Computed values

Crystal  Space group  Theory  Bulk elastic modulus [GPa]
rocksalt YBi  Fm-3m  optB86b-vdW  58